DFT results

* otherwise clean InN(11-20) surface, reaction NH2* → NH* + H* (decomposition of an adsorbed fragment; the group's H moves to a surface N atom that is three or more bonds from its site, and its N atom bonds to a surface In atom that is two bonds from its site) at two bonded surface atoms (In-NH2 and N-H), 1.40 nm² cell: RPBE//r2SCAN+rVV10 (remark: not checked against measurements) reaction energy, E(products) − E(reactants) 0.87 eV, ΔE_rxn, product at the best site found 0.47 eV
* CHC* → CH* + C* over the Mo/Si-terminated tetragonal MoSi₂(110) surface: rev-vdW-DF2 (remark: not checked against measurements) ΔE_rxn (species adsorbed separately) -0.96 eV
* surface reaction Si₃H₈* → SiH₃SiH₂SiH₂* + H* on silicon-terminated CoSi₂(111) precovered with 6.3 CH₂CHCH₂/nm², 1.12 nm² cell: RPBE//rev-vdW-DF2 (remark: not checked against measurements; the surface itself rearranges; the layer rearranges into a higher form than its reference, and a lower one may exist; an adsorbed state may be short-lived; the search may have missed a lower arrangement of the layer) ΔE_rxn (species adsorbed separately) 2.06 eV
* H-Ge(100) surface (2×1, 1 H on each dimer atom), etch step (*Ge)GeH3 + *Ge-H → *Ge + *Ge + GeH4(g) (GeH4 leaving, with a neighbour's H; once the site has reacted with 2 H2), 1.28 nm² cell: rev-vdW-DF2//r2SCAN+rVV10 (remark: not checked against measurements; the atom is taken from another neighbour than the equation's) reaction energy (to the separated products, at the best site found) 0.92 eV